Calculated properties

According to PBEsol, wurtzite AlN (stress-free, single domain) has an elastic constant C11 of 378 GPa, an elastic constant C12 of 136 GPa, an elastic constant C13 of 107 GPa, an elastic constant C33 of 354 GPa and an elastic constant C44 of 111 GPa.